Simulation summary

According to r²SCAN+rVV10 shifted to the HSE06 gap, InMg<sub>2</sub>K<sub>2</sub>Cl<sub>7</sub> [I4/mmm, no. 139] has a static refractive index n(0) of 1.76, an optical dielectric constant of 3.10, an index of refraction at 589 nm of 1.80, a birefringence Δn at long wavelengths of 0.005, a birefringence (λ = 589 nm) of 0.007 and a ν<sub>d</sub> of 30.